{"formula": "amorphous In-Zn oxide (In:Zn = 2:1)", "case": "O atom (bonded to 2 In and 2 Zn at 2.03 to 2.16 Å), defect-free, quenched sample 7", "xc": "r2SCAN with semicore states", "remark": "such values missed their lab check; a learned potential made the glass", "¹⁷O quadrupolar coupling constant C_Q [MHz]": -2.89}
{"formula": "amorphous In-Zn oxide (In:Zn = 5:1)", "case": "O atom (bonded to 2 In and 2 Zn; 3.79 Å from the defect) at an O vacancy holding one H (charge +1; as H on metal; the missing O was bonded to 3 In; nearest metals In at 2.0 Å, In at 2.0 Å, In at 2.2 Å, Zn at 3.3 Å and In at 3.6 Å)", "xc": "r2SCAN meta-GGA", "remark": "such values missed their lab check; a learned potential made the glass", "¹⁷O quadrupolar coupling constant C_Q [MHz]": 3.55, "EFG asymmetry parameter η": 0.40}
{"formula": "amorphous In-Ga oxide (In:Ga = 2:1)", "case": "O atom (bonded to 2 In and 2 Ga at 1.99 to 2.20 Å), defect-free, quenched sample 4", "xc": "r2SCAN with semicore states", "remark": "such values missed their lab check; a learned potential made the glass", "¹⁷O quadrupolar coupling constant C_Q [MHz]": -2.72}
{"formula": "amorphous In2O3 (a-In2O3)", "case": "O atom (bonded to 4 In; 3.13 Å from the defect) (the higher in coupling of 2 such) at interstitial H (charge -1; as a hydroxyl; nearest metals In at 2.5 Å, In at 2.6 Å, In at 2.7 Å, In at 2.9 Å and In at 3.0 Å)", "xc": "LAK on r2SCAN geometries", "remark": "such values missed their lab check; a learned potential made the glass; it may ionize in a larger cell; metals trap two of the electrons, and in HSE06 such forms are almost never as stable as charge +1", "¹⁷O quadrupolar coupling constant C_Q [MHz]": -1.39}
{"formula": "amorphous indium gallium zinc oxide with an atomic ratio of In:Ga:Zn = 2:1:3", "case": "O atom (bonded to 1 In, 1 Ga and 1 Zn at 1.85 to 2.10 Å), defect-free, quenched sample 7", "xc": "r2SCAN with semicore states", "remark": "such values missed their lab check; a learned potential made the glass", "¹⁷O quadrupolar coupling constant C_Q [MHz]": 4.13}
{"formula": "amorphous gallium zinc oxide with an atomic Ga:Zn ratio of 1:1", "case": "O atom (bonded to 1 Ga and 2 Zn; 2.80 Å from the defect) at an O vacancy holding one H (charge +1; as H on metal; the missing O was bonded to 1 Ga and 3 Zn; nearest metals Ga at 1.9 Å, Zn at 2.1 Å, Zn at 2.7 Å, Ga at 2.8 Å and Zn at 3.1 Å)", "xc": "r2SCAN meta-GGA", "remark": "such values missed their lab check; a learned potential made the glass", "¹⁷O quadrupolar coupling constant C_Q [MHz]": 5.56, "EFG asymmetry parameter η": 0.75}
{"formula": "amorphous indium zinc oxide with an atomic In:Zn ratio of 1:2", "case": "O atom (bonded to 1 In and 3 Zn at 1.96 to 2.23 Å) (the lower in coupling of 2 such), defect-free, quenched sample 4", "xc": "LAK on r2SCAN geometries", "remark": "such values missed their lab check; a learned potential made the glass; the sign means little, as η is near 1", "¹⁷O quadrupolar coupling constant C_Q [MHz]": 2.16}
{"formula": "amorphous Ga2O3 (a-Ga2O3)", "case": "O atom (bonded to 3 Ga; 2.82 Å from the defect) at interstitial H (charge -1; as a hydroxyl; nearest metals Ga at 2.4 Å, Ga at 2.5 Å, Ga at 2.6 Å, Ga at 2.6 Å and Ga at 2.9 Å)", "xc": "r2SCAN meta-GGA", "remark": "such values missed their lab check; a learned potential made the glass; metals trap two of the electrons; includes a lasting rearrangement of the glass", "¹⁷O quadrupolar coupling constant C_Q [MHz]": 5.26, "EFG asymmetry parameter η": 0.38}
{"formula": "amorphous indium gallium oxide with an atomic In:Ga ratio of 1:2", "case": "O atom (bonded to 1 In and 2 Ga; 3.11 Å from the defect) at an O vacancy holding two H (charge +2; as one H on metal and a hydroxyl; the missing O was bonded to 2 Ga; nearest metals Ga at 1.8 Å, Ga at 2.0 Å, Ga at 2.7 Å, In at 3.3 Å and In at 3.5 Å)", "xc": "r2SCAN meta-GGA", "remark": "such values missed their lab check; a learned potential made the glass", "¹⁷O quadrupolar coupling constant C_Q [MHz]": 5.28, "EFG asymmetry parameter η": 0.47}
{"formula": "amorphous Ga-Zn oxide (Ga:Zn = 1:5)", "case": "O atom (bonded to 1 Ga and 3 Zn; 3.86 Å from the defect) at an O vacancy holding one H (charge +1; as H on metal; the missing O was bonded to 1 Ga and 2 Zn; nearest metals Zn at 1.7 Å, Zn at 1.9 Å, Ga at 2.4 Å, Zn at 2.8 Å and Zn at 2.8 Å)", "xc": "LAK on r2SCAN geometries", "remark": "such values missed their lab check; a learned potential made the glass", "¹⁷O quadrupolar coupling constant C_Q [MHz]": -3.68}
{"formula": "amorphous gallium zinc oxide with an atomic Ga:Zn ratio of 5:1", "case": "O atom (bonded to 3 Ga; 3.74 Å from the defect) at interstitial H (charge -1; as a hydroxyl; nearest metals Zn at 2.5 Å, Ga at 2.5 Å, Ga at 2.5 Å, Ga at 2.6 Å and Ga at 2.8 Å)", "xc": "r2SCAN meta-GGA", "remark": "such values missed their lab check; a learned potential made the glass; metals trap two of the electrons; includes a lasting rearrangement of the glass", "¹⁷O quadrupolar coupling constant C_Q [MHz]": 5.53, "EFG asymmetry parameter η": 0.30}
{"formula": "amorphous indium gallium zinc oxide with an atomic ratio of In:Ga:Zn = 1:4:1", "case": "O atom (bonded to 3 Ga at 1.83 to 2.11 Å), defect-free, quenched sample 6", "xc": "LAK on r2SCAN geometries", "remark": "such values missed their lab check; a learned potential made the glass", "¹⁷O quadrupolar coupling constant C_Q [MHz]": 3.70}
{"formula": "amorphous gallium zinc oxide with an atomic Ga:Zn ratio of 2:1", "case": "O atom (bonded to 2 Ga and 1 Zn at 1.82 to 1.97 Å), defect-free, quenched sample 4", "xc": "LAK on r2SCAN geometries", "remark": "such values missed their lab check; a learned potential made the glass", "¹⁷O quadrupolar coupling constant C_Q [MHz]": 5.62}
{"formula": "amorphous indium zinc oxide with an atomic In:Zn ratio of 1:3", "case": "O atom (bonded to 3 In at 2.06 to 2.12 Å), defect-free, quenched sample 7", "xc": "LAK on r2SCAN geometries", "remark": "such values missed their lab check; a learned potential made the glass", "¹⁷O quadrupolar coupling constant C_Q [MHz]": 4.09}
{"formula": "amorphous indium gallium zinc oxide with an atomic ratio of In:Ga:Zn = 1:1:2", "case": "O atom (bonded to 2 In and 2 Zn; 3.88 Å from the defect) at interstitial H (charge +1; as a hydroxyl; nearest metals Zn at 2.5 Å, Zn at 2.5 Å, In at 2.7 Å, In at 2.7 Å and In at 2.7 Å)", "xc": "LAK on r2SCAN geometries", "remark": "such values missed their lab check; a learned potential made the glass; includes a lasting rearrangement of the glass; the sign means little, as η is near 1", "¹⁷O quadrupolar coupling constant C_Q [MHz]": 1.06}
{"formula": "amorphous In-Zn oxide (In:Zn = 1:1)", "case": "O atom (bonded to 2 In and 2 Zn; 3.59 Å from the defect) at an O vacancy holding one H (charge +1; as H on metal; the missing O was bonded to 3 In and 1 Zn; nearest metals Zn at 1.8 Å, In at 2.2 Å, In at 2.3 Å, In at 2.8 Å and In at 2.9 Å)", "xc": "HSE06 on r2SCAN geometries", "remark": "such values missed their lab check; a learned potential made the glass", "¹⁷O quadrupolar coupling constant C_Q [MHz]": 1.76}